{"compound": "VNbCSn", "space_group": "P-3m1", "system": "neutral C vacancy (next to 6 V), 32-atom cell, from the pure elements", "method": "GGA-PBEsol", "remark": "doubtful", "formation energy E_f [eV]": 2.30}
{"compound": "Ni2BiS", "space_group": "Pmma", "method": "PBEsol+DMFT", "calculated band-gap energy [eV]": 0.00}
{"compound": "MgCrO3", "space_group": "No. 148", "system": "(0001) surface, 9.1 Å thick film", "method": "HSEsol", "remark": "doubtful", "calculated band-gap energy [eV]": 0.90}
{"compound": "SrTlO2Br", "space_group": "No. 11", "system": "(010) surface, 4.4 Å thick film", "method": "HSE03", "electron affinity [eV]": 2.87}